Relaxed structures from a DFT study of these cases:
- N on O's site with added H near the interface of amorphous SiO2 on β-Ga2O3(-201)
- N on O's site near the interface of amorphous SiO2 on β-Ga2O3(-201)

They can include metastable forms and reference structures, such as a clean host or a free molecule. Learned potentials proposed many of the starting structures, and made any amorphous part.

A periodic cell (Ga60HNO155Si33), relaxed in r2SCAN:
250
Lattice="10.5862 0 0 0.3246 10.5813 0 0 0 27.0751" pbc="T T T"
Ga 4.086 6.85 0.308
Ga 7.985 0.607 0.374
Ga 10.254 2.901 0.645
Ga 1.752 4.772 0.692
O 9.774 1.118 0.837
O 3.504 5.176 0.844
O 5.812 7.188 0.9
O 8.038 9.407 0.889
O 1.415 3.04 1.128
O 8.964 6.558 1.052
O 2.059 0.343 1.226
Ga 6.366 8.853 1.324
O 10.755 8.901 1.261
O 6.929 1.654 1.408
O 3.018 8.013 1.381
O 4.102 2.389 1.477
O 6.283 4.488 1.455
O 5.122 10.123 1.521
O 9.056 3.876 1.566
O 0.821 5.989 1.684
Ga 4.548 4.098 2.214
Ga 0.141 0.088 2.283
Ga 5.305 1.222 2.34
Ga 7.432 3.249 2.305
Ga 6.572 6.116 2.327
Ga 9.025 8.464 2.264
Ga 2.464 2.103 2.414
Ga 1.462 7.557 2.432
Ga 3.513 9.619 2.42
Ga 9.681 5.469 2.539
O 7.193 8.005 2.971
O 0.778 1.53 3.32
O 1.695 9.322 3.331
O 9.513 10.059 3.259
O 2.972 3.686 3.407
O 7.943 5.318 3.445
O 5.067 5.686 3.385
O 10.036 7.293 3.412
O 3.476 0.752 3.462
O 5.772 2.882 3.451
O 6.356 0.104 3.632
O 8.523 2.283 3.65
O 10.706 4.382 3.73
O 4.53 8.545 3.67
O 2.307 6.54 3.784
Ga 8.023 0.61 4.17
Ga 10.216 2.686 4.211
Ga 1.83 4.824 4.234
Ga 4.031 6.881 4.257
Ga 6.189 9.048 4.257
Ga 1.523 9.427 5.228
Ga 3.386 0.946 5.308
Ga 5.575 3.087 5.256
Ga 7.756 5.229 5.29
Ga 9.924 7.323 5.282
O 3.198 9.844 5.845
O 5.072 1.416 5.868
O 7.263 3.558 5.863
O 9.446 5.653 5.887
O 1.017 7.772 5.853
O 0.035 0.045 6.011
O 7.872 0.723 6.048
O 6.56 6.44 5.984
O 8.711 8.521 5.967
O 2.214 2.149 6.062
O 10.065 2.815 6.08
O 4.419 4.26 6.078
O 1.653 4.922 6.097
O 3.825 7.041 6.1
O 5.999 9.174 6.077
Ga 9.378 10.043 7.031
Ga 6.077 0.362 7.111
Ga 0.671 1.565 7.098
Ga 8.284 2.461 7.078
Ga 2.848 3.68 7.093
Ga 10.476 4.549 7.116
Ga 5.028 5.82 7.07
Ga 2.061 6.674 7.093
Ga 7.191 7.925 7.078
Ga 4.213 8.811 7.118
O 7.612 9.669 8.05
O 9.473 1.214 8.1
O 6.73 1.898 8.149
O 3.257 5.415 8.115
O 0.521 6.078 8.131
O 5.433 7.56 8.084
O 2.669 8.205 8.118
O 4.834 10.364 8.101
O 1.067 3.311 8.161
O 8.92 3.96 8.167
O 10.406 8.941 8.232
O 1.689 0.491 8.329
O 3.857 2.615 8.334
O 6.092 4.781 8.275
O 8.242 6.823 8.278
Ga 5.53 3.135 8.823
Ga 9.93 7.278 8.838
Ga 7.763 5.165 8.924
Ga 1.493 9.397 8.863
Ga 3.366 0.946 8.973
Ga 5.258 7.643 9.948
Ga 7.472 9.724 9.911
Ga 9.299 1.335 9.96
Ga 0.922 3.396 10.046
Ga 3.102 5.503 9.974
O 6.991 8.03 10.396
O 9.178 10.174 10.371
O 4.791 5.956 10.484
O 0.418 1.725 10.591
O 2.602 3.858 10.617
O 5.938 0.247 10.695
O 5.48 3.303 10.693
O 9.806 7.29 10.696
O 4.181 8.885 10.7
O 1.315 9.417 10.705
O 3.19 1.139 10.801
O 7.616 5.199 10.798
O 1.994 6.746 10.76
O 10.32 4.546 10.931
N 8.239 2.228 11.3
Ga 6.386 1.87 11.492
Ga 7.968 7.004 11.632
Ga 10.213 9.15 11.62
Ga 0.464 6.139 11.694
Ga 2.665 8.349 11.73
Ga 5.738 4.931 11.83
Ga 1.465 0.681 11.926
Ga 4.687 10.408 11.931
Ga 3.573 2.769 11.985
Ga 8.722 4.051 11.984
O 8.624 8.635 12.47
O 6.335 6.508 12.636
O 10.334 0.14 12.682
O 4.96 1.572 12.686
O 2.954 9.995 12.685
O 4.197 4.381 12.845
O 0.706 7.852 12.831
Ga 9.067 1.413 12.861
O 1.977 2.27 12.949
O 1.396 5.112 13.012
O 8.975 5.934 12.965
O 3.601 7.248 12.992
O 6.977 3.809 13.211
O 5.706 9.357 13.225
O 9.693 3.064 13.407
Ga 3.066 5.637 13.579
O 7.531 0.567 13.725
Ga 5.297 7.618 13.701
Ga 7.477 9.322 13.661
H 6.695 1.068 13.81
Ga 0.848 3.488 13.757
Si 8.48 6.523 14.467
Si 0.607 7.878 14.468
O 7.405 7.746 14.62
Si 7.027 3.897 14.855
O 1.701 6.826 15.041
O 0.938 9.369 14.961
O 9.829 7.228 15.061
O 7.904 5.219 15.256
O 4.794 7.283 15.406
O 7.661 2.527 15.502
O 5.545 4.004 15.545
O 0.789 4.162 15.471
O 9.327 0.377 15.686
O 3.175 5.143 15.672
Si 1.537 5.48 15.965
Si 0.558 10.429 16.118
O 1.217 1.134 16.312
Si 8.151 1.266 16.395
Si 4.217 4.103 16.44
O 3.296 2.78 16.468
Si 4.849 8.07 16.77
O 6.888 0.361 16.887
O 3.916 9.421 16.867
O 6.383 8.507 17.139
Si 2.155 2.013 17.327
O 0.97 5.955 17.377
O 0.596 9.534 17.453
O 8.918 1.76 17.718
O 4.505 4.597 17.962
O 4.251 7.17 17.998
Si 6.777 9.809 18.001
O 8.086 4.175 18.183
O 3.03 1.076 18.289
O 1.301 2.967 18.33
Si 3.838 10.135 18.335
O 9.162 6.448 18.706
Si 4.883 5.944 18.822
O 6.484 6.177 18.818
Si 0.198 6.286 18.766
O 5.401 10.155 18.845
Si 8.441 2.76 18.869
Si 1.045 9.206 18.969
O 8.032 9.537 19
Si 7.907 5.5 19.102
O 2.633 9.436 19.193
O 0.784 7.661 19.329
O 7.068 2.224 19.555
Si 0.624 3.458 19.732
O 0.555 5.07 19.75
O 10.587 10.111 19.84
O 9.709 2.863 19.865
O 4.311 5.933 20.336
Si 9.033 9.816 20.256
O 7.9 5.004 20.642
Si 6.954 1.575 21.048
O 8.125 0.478 21.087
O 1.415 3.055 21.06
O 5.505 0.902 21.292
O 9.113 8.578 21.3
O 3.325 10.315 21.735
Si 4.393 5.613 21.94
Si 7.303 4.375 22.018
O 7.341 2.756 22.078
Si 4.152 0.841 22.18
O 3.56 2.324 22.2
O 5.736 4.74 22.164
Si 2.343 3.355 22.345
O 3.029 4.819 22.334
O 0.89 8.817 22.541
Si 9.826 8.685 22.761
Si 2.17 9.806 22.824
O 4.514 6.898 22.923
O 8.271 4.945 23.169
O 1.192 0.612 23.303
O 9.278 10.039 23.484
O 9.314 7.378 23.573
O 4.573 0.524 23.707
O 1.468 3.122 23.718
O 3.068 9.211 24.024
Si 8.267 6.247 24.129
O 6.727 6.657 24.252
Si 0.923 1.748 24.397
Si 5.215 7.194 24.39
O 9.93 1.623 24.748
O 5.524 8.773 24.679
Si 4.406 9.909 24.658
Si 8.996 0.265 24.886
O 8.716 5.822 25.604
O 4.269 6.677 25.58
O 7.675 0.744 25.653
O 1.673 1.452 25.818
O 9.916 9.705 25.896
O 4.075 10.491 26.133
O 0.236 7.239 26.305
O 1.793 9.397 26.322
Si 2.251 0.187 26.671
O 10.705 4.641 26.704
Si 0.365 8.793 26.686
Si 9.787 6.053 26.767

A periodic cell (Ga60HNO155Si33, charge +2), relaxed in HSE06:
250
Lattice="10.5862 0 0 0.3246 10.5813 0 0 0 27.0751" pbc="T T T"
Ga 8.002 0.588 0.347
Ga 4.108 6.817 0.295
Ga 10.264 2.899 0.628
Ga 1.761 4.759 0.682
O 9.775 1.123 0.84
O 3.509 5.161 0.863
O 5.817 7.166 0.921
O 8.05 9.396 0.889
O 1.415 3.037 1.143
O 8.994 6.554 1.05
O 2.063 0.326 1.22
Ga 6.382 8.832 1.29
O 10.779 8.883 1.257
O 6.954 1.623 1.414
O 3.045 7.985 1.387
O 4.109 2.377 1.487
O 6.289 4.48 1.476
O 5.137 10.097 1.526
O 9.077 3.863 1.583
O 0.846 5.965 1.703
Ga 0.157 0.078 2.248
Ga 4.552 4.084 2.212
Ga 9.046 8.439 2.238
Ga 5.315 1.206 2.31
Ga 7.441 3.233 2.273
Ga 6.572 6.107 2.345
Ga 2.47 2.091 2.409
Ga 1.492 7.537 2.415
Ga 3.521 9.6 2.398
Ga 9.699 5.461 2.525
O 7.201 8.005 2.968
O 9.531 10.043 3.232
O 0.784 1.509 3.319
O 1.714 9.296 3.33
O 5.782 2.866 3.445
O 2.982 3.665 3.427
O 5.078 5.67 3.416
O 10.045 7.281 3.415
O 3.468 0.735 3.464
O 7.962 5.338 3.453
O 6.337 0.108 3.641
O 8.52 2.292 3.658
O 4.516 8.54 3.693
O 10.711 4.39 3.758
O 2.301 6.541 3.822
Ga 8.027 0.598 4.076
Ga 10.226 2.683 4.162
Ga 1.843 4.813 4.234
Ga 6.184 9.038 4.222
Ga 4.033 6.871 4.258
Ga 5.594 3.069 5.235
Ga 1.58 9.385 5.206
Ga 3.415 0.924 5.294
Ga 7.782 5.213 5.279
Ga 9.963 7.277 5.265
O 5.089 1.408 5.886
O 7.278 3.547 5.865
O 9.461 5.63 5.921
O 1.018 7.774 5.908
O 3.229 9.833 5.877
O 0.112 -0.001 6.039
O 7.921 0.665 5.969
O 6.598 6.4 6.033
O 8.77 8.462 6.021
O 10.113 2.795 6.059
O 4.465 4.218 6.133
O 1.69 4.899 6.118
O 3.849 7.011 6.119
O 6.032 9.136 6.065
O 2.299 2.119 6.155
Ga 9.417 10.026 6.924
Ga 6.118 0.295 7.023
Ga 8.355 2.421 6.957
Ga 0.715 1.544 7.09
Ga 2.91 3.667 7.142
Ga 10.516 4.53 7.108
Ga 5.065 5.787 7.084
Ga 2.094 6.646 7.085
Ga 7.221 7.89 7.083
Ga 4.239 8.784 7.127
O 9.498 1.196 8.042
O 7.611 9.636 8.048
O 6.861 1.776 8.062
O 0.542 6.076 8.145
O 5.435 7.524 8.104
O 2.671 8.196 8.125
O 4.89 10.343 8.134
O 1.1 3.308 8.176
O 8.951 3.901 8.208
O 3.273 5.4 8.15
O 6.125 4.734 8.31
O 8.263 6.807 8.314
O 1.711 0.503 8.369
O 10.341 9.027 8.384
O 3.985 2.638 8.481
Ga 5.741 3.011 8.751
Ga 9.949 7.259 8.835
Ga 7.793 5.144 8.935
Ga 1.534 9.402 8.861
Ga 3.407 0.947 8.959
H 9.612 9.827 9.446
Ga 9.092 1.581 9.818
Ga 7.297 9.767 9.868
Ga 0.87 3.404 10.035
Ga 3.113 5.469 9.996
Ga 5.246 7.577 9.962
O 9.13 10.266 10.229
O 6.957 8.059 10.386
O 4.835 5.851 10.5
O 0.172 1.811 10.592
O 6.442 3.094 10.563
O 2.562 3.834 10.634
O 9.836 7.343 10.703
O 4.174 8.84 10.707
O 1.269 9.448 10.707
O 3.073 1.121 10.783
O 7.643 5.322 10.819
O 2.025 6.742 10.79
O 5.96 0.261 10.888
N 7.808 2.56 10.972
O 10.312 4.576 10.979
Ga 7.969 7.071 11.624
Ga 0.473 6.17 11.703
Ga 10.227 9.133 11.688
Ga 1.388 0.661 11.83
Ga 2.675 8.332 11.755
Ga 5.811 4.992 11.918
Ga 4.597 10.417 11.932
Ga 3.401 2.764 12.041
Ga 8.692 4.102 11.968
Ga 6.495 1.622 12.103
O 8.571 8.728 12.395
O 10.317 0.144 12.652
O 4.758 1.639 12.669
O 4.204 4.37 12.748
O 6.336 6.581 12.676
O 2.885 9.993 12.663
O 1.826 2.263 12.926
O 0.666 7.869 12.862
O 1.419 5.138 13.007
O 8.947 5.985 12.984
O 3.61 7.246 13.031
O 6.926 3.814 13.204
O 5.624 9.42 13.246
O 9.619 2.992 13.302
O 7.505 0.692 13.444
Ga 9.248 1.224 13.6
Ga 3.1 5.622 13.589
Ga 7.408 9.464 13.573
Ga 0.762 3.55 13.702
Ga 5.295 7.68 13.766
Si 8.409 6.611 14.456
Si 0.547 7.91 14.501
O 7.388 7.885 14.565
Si 6.96 3.956 14.861
O 0.84 9.428 14.958
O 1.635 6.879 15.079
O 9.759 7.285 15.076
O 7.798 5.305 15.22
O 0.68 4.206 15.404
O 4.807 7.256 15.448
O 9.345 0.617 15.511
O 7.631 2.596 15.489
O 5.476 4.04 15.511
O 3.101 5.146 15.583
Si 1.459 5.495 15.931
Si 0.552 10.504 16.116
O 1.214 1.18 16.305
Si 8.091 1.358 16.413
O 3.244 2.836 16.441
Si 4.158 4.155 16.421
Si 4.856 8.078 16.796
O 3.918 9.426 16.836
O 6.926 0.346 16.86
O 6.393 8.519 17.131
Si 2.157 2.051 17.341
O 0.926 5.901 17.364
O 0.431 9.651 17.446
O 8.933 1.78 17.692
O 4.437 4.666 17.922
O 4.257 7.224 18.046
Si 6.776 9.811 18.008
O 3.075 1.109 18.238
O 8.066 4.151 18.19
O 1.304 2.98 18.345
Si 3.826 10.153 18.296
O 9.134 6.423 18.701
Si 4.858 5.965 18.845
O 6.462 6.145 18.814
Si 10.752 6.282 18.752
O 5.386 10.165 18.81
Si 8.454 2.754 18.89
Si 0.973 9.253 18.938
O 8.013 9.55 19.015
Si 7.884 5.476 19.112
O 2.56 9.504 19.099
O 0.745 7.693 19.217
O 7.099 2.166 19.548
Si 0.634 3.483 19.752
O 0.554 5.094 19.752
O 9.728 2.862 19.858
O 10.543 10.12 19.855
O 4.291 5.92 20.349
Si 8.999 9.801 20.292
O 7.886 4.973 20.642
O 8.081 0.439 21.138
Si 6.932 1.553 21.057
O 1.419 3.081 21.07
O 5.471 0.905 21.256
O 9.115 8.545 21.302
O 3.313 10.294 21.72
Si 7.289 4.357 22.026
Si 4.388 5.605 21.958
O 7.316 2.741 22.069
Si 4.136 0.822 22.169
O 3.538 2.3 22.211
O 5.73 4.734 22.162
Si 2.343 3.349 22.367
O 3.033 4.807 22.362
O 0.897 8.794 22.529
Si 9.841 8.643 22.76
Si 2.171 9.785 22.819
O 4.523 6.891 22.931
O 8.261 4.92 23.17
O 1.199 0.59 23.304
O 9.289 9.986 23.492
O 9.34 7.331 23.561
O 4.59 0.486 23.678
O 1.458 3.105 23.726
O 3.073 9.198 24.017
Si 8.275 6.225 24.123
O 6.746 6.665 24.244
Si 0.912 1.726 24.388
Si 5.229 7.178 24.394
Si 4.408 9.897 24.649
O 9.919 1.6 24.723
O 5.513 8.752 24.715
Si 9 0.238 24.872
O 7.679 0.714 25.638
O 8.72 5.806 25.602
O 4.297 6.631 25.581
O 1.639 1.435 25.824
O 9.934 9.71 25.912
O 4.072 10.508 26.112
O 0.246 7.227 26.302
O 1.813 9.373 26.327
Si 2.249 0.178 26.656
O 10.711 4.634 26.713
Si 0.381 8.779 26.678
Si 9.795 6.045 26.753

A periodic cell (Ga60HNO155Si33, charge +2), relaxed in HSE06:
250
Lattice="10.5862 0 0 0.3246 10.5813 0 0 0 27.0751" pbc="T T T"
Ga 7.998 0.597 0.344
Ga 4.099 6.825 0.294
Ga 10.262 2.903 0.626
Ga 1.756 4.765 0.677
O 9.773 1.127 0.836
O 3.504 5.168 0.86
O 5.811 7.174 0.912
O 8.046 9.404 0.882
O 8.982 6.552 1.042
O 1.413 3.042 1.14
O 2.059 0.331 1.216
Ga 6.377 8.84 1.278
O 10.77 8.888 1.253
O 6.948 1.636 1.401
O 3.036 7.995 1.38
O 4.107 2.385 1.48
O 6.287 4.488 1.466
O 5.136 10.106 1.523
O 9.075 3.865 1.58
O 0.836 5.972 1.692
Ga 4.55 4.093 2.202
Ga 9.037 8.454 2.238
Ga 0.151 0.086 2.25
Ga 5.316 1.215 2.303
Ga 7.438 3.239 2.269
Ga 6.57 6.114 2.334
Ga 2.469 2.1 2.404
Ga 1.477 7.55 2.405
Ga 3.514 9.611 2.391
Ga 9.691 5.467 2.518
O 7.195 8.012 2.958
O 9.525 10.053 3.233
O 0.78 1.52 3.317
O 1.702 9.311 3.322
O 5.782 2.879 3.436
O 2.98 3.673 3.423
O 7.954 5.339 3.447
O 5.073 5.68 3.405
O 10.036 7.289 3.402
O 3.467 0.746 3.454
O 6.342 0.123 3.638
O 8.513 2.296 3.661
O 4.511 8.554 3.681
O 10.7 4.397 3.752
O 2.297 6.547 3.798
Ga 8.03 0.602 4.105
Ga 10.218 2.69 4.162
Ga 1.834 4.824 4.215
Ga 4.025 6.885 4.236
Ga 6.18 9.053 4.207
Ga 5.594 3.078 5.224
Ga 1.551 9.412 5.2
Ga 3.406 0.938 5.283
Ga 7.778 5.212 5.273
Ga 9.948 7.301 5.253
O 5.079 1.423 5.876
O 7.269 3.553 5.882
O 9.45 5.652 5.912
O 1.018 7.778 5.87
O 3.207 9.851 5.86
O 0.083 0.025 6.033
O 7.909 0.681 5.995
O 6.59 6.407 6.017
O 8.753 8.488 5.987
O 6.021 9.155 6.049
O 2.287 2.127 6.146
O 10.099 2.805 6.06
O 4.467 4.227 6.128
O 1.68 4.912 6.098
O 3.841 7.031 6.098
Ga 6.11 0.307 7.014
Ga 8.348 2.424 6.99
Ga 7.219 7.906 7.043
Ga 9.413 10.026 6.989
Ga 0.692 1.556 7.082
Ga 2.892 3.685 7.11
Ga 10.505 4.545 7.09
Ga 5.048 5.817 7.057
Ga 2.075 6.673 7.069
Ga 4.221 8.806 7.103
O 7.622 9.639 8.022
O 9.473 1.214 8.079
O 6.821 1.788 8.087
O 3.263 5.417 8.116
O 0.539 6.073 8.136
O 5.436 7.563 8.083
O 2.672 8.213 8.116
O 4.862 10.371 8.098
O 1.088 3.314 8.157
O 8.938 3.937 8.184
O 6.107 4.786 8.307
O 8.243 6.847 8.316
O 10.386 8.974 8.288
O 1.679 0.521 8.368
O 3.961 2.663 8.466
Ga 5.712 3.071 8.693
Ga 9.95 7.28 8.808
Ga 1.497 9.411 8.845
Ga 3.373 0.964 8.917
Ga 7.791 5.174 8.898
Ga 7.482 9.692 9.845
Ga 9.101 1.453 9.901
Ga 5.232 7.65 9.925
Ga 0.865 3.398 10.005
Ga 3.083 5.497 9.951
H 5.883 1.076 10.299
O 4.801 5.919 10.447
O 6.941 8.073 10.445
O 9.069 10.321 10.453
O 0.185 1.821 10.625
O 6.375 3.082 10.573
O 2.557 3.853 10.601
O 5.931 0.214 10.722
O 9.813 7.335 10.683
O 4.156 8.873 10.713
O 1.283 9.468 10.7
O 3.105 1.138 10.766
O 7.616 5.305 10.798
O 2.014 6.763 10.757
O 10.321 4.588 10.948
N 7.728 2.55 11.036
Ga 7.986 7.048 11.623
Ga 10.172 9.202 11.573
Ga 0.481 6.195 11.682
Ga 1.392 0.659 11.83
Ga 5.776 5.029 11.784
Ga 2.646 8.344 11.758
Ga 8.74 4.095 11.903
Ga 4.59 10.41 11.932
Ga 3.408 2.76 11.982
Ga 6.569 1.937 12.53
O 8.632 8.647 12.476
O 4.795 1.608 12.618
O 10.362 0.116 12.69
O 4.236 4.353 12.692
O 6.352 6.51 12.688
O 2.897 10.006 12.674
O 0.696 7.861 12.823
O 1.86 2.264 12.915
O 1.437 5.126 12.969
O 8.932 5.911 12.971
O 3.63 7.23 12.997
O 5.67 9.396 13.172
O 9.625 2.967 13.279
O 6.882 3.672 13.329
O 7.539 0.674 13.538
Ga 9.307 1.189 13.633
Ga 3.116 5.607 13.556
Ga 7.44 9.436 13.571
Ga 0.771 3.545 13.67
Ga 5.315 7.659 13.743
Si 8.397 6.579 14.433
Si 0.549 7.89 14.455
O 7.358 7.843 14.56
Si 6.965 3.921 14.97
O 1.63 6.855 15.049
O 9.753 7.265 15.022
O 0.851 9.393 14.958
O 7.8 5.283 15.23
O 0.675 4.193 15.373
O 4.785 7.273 15.425
O 9.376 0.594 15.546
O 7.652 2.574 15.588
O 5.481 4.015 15.602
O 3.103 5.122 15.57
Si 1.456 5.479 15.907
Si 0.578 10.454 16.129
O 1.243 1.123 16.331
Si 8.125 1.309 16.466
O 3.224 2.817 16.459
Si 4.128 4.14 16.456
Si 4.852 8.07 16.786
O 3.926 9.425 16.844
O 6.947 0.303 16.882
O 6.394 8.489 17.128
O 0.922 5.88 17.344
Si 2.162 2.012 17.369
O 0.44 9.595 17.451
O 8.958 1.716 17.755
O 4.375 4.654 17.959
O 4.257 7.211 18.035
Si 6.783 9.767 18.022
O 8.099 4.116 18.187
O 3.101 1.093 18.269
Si 3.837 10.131 18.316
O 1.286 2.931 18.361
Si 10.753 6.255 18.738
O 9.133 6.402 18.688
Si 4.849 5.957 18.849
O 6.457 6.095 18.78
O 5.397 10.122 18.829
Si 8.465 2.727 18.918
Si 0.981 9.215 18.948
O 8.018 9.501 19.027
Si 7.887 5.448 19.098
O 2.566 9.479 19.107
O 0.757 7.655 19.224
O 7.091 2.166 19.559
O 0.553 5.066 19.736
Si 0.633 3.457 19.767
O 9.727 2.844 19.901
O 10.55 10.088 19.858
Si 9.004 9.778 20.298
O 4.303 5.943 20.359
O 7.879 4.957 20.631
O 8.085 0.43 21.124
Si 6.933 1.544 21.064
O 1.435 3.072 21.078
O 5.474 0.894 21.263
O 9.117 8.531 21.315
O 3.314 10.296 21.725
Si 7.289 4.35 22.023
Si 4.394 5.608 21.965
O 7.318 2.733 22.076
Si 4.14 0.818 22.178
O 3.552 2.301 22.226
O 5.732 4.73 22.162
Si 2.354 3.349 22.375
O 3.039 4.808 22.361
O 0.899 8.793 22.538
Si 9.844 8.641 22.772
Si 2.173 9.785 22.826
O 4.528 6.893 22.936
O 8.265 4.925 23.158
O 1.203 0.591 23.308
O 9.289 9.99 23.489
O 9.342 7.332 23.576
O 4.597 0.479 23.685
O 1.463 3.108 23.73
O 3.078 9.194 24.02
Si 8.276 6.221 24.124
O 6.747 6.661 24.247
Si 0.913 1.73 24.389
Si 5.231 7.176 24.401
O 9.919 1.604 24.717
O 5.516 8.749 24.729
Si 4.41 9.893 24.656
Si 8.998 0.244 24.869
O 7.677 0.723 25.633
O 8.718 5.791 25.6
O 4.292 6.629 25.581
O 1.637 1.439 25.825
O 9.928 9.713 25.907
O 4.067 10.508 26.115
O 0.236 7.23 26.296
O 1.805 9.377 26.322
Si 2.244 0.179 26.655
O 10.71 4.634 26.707
Si 0.373 8.782 26.674
Si 9.79 6.043 26.751
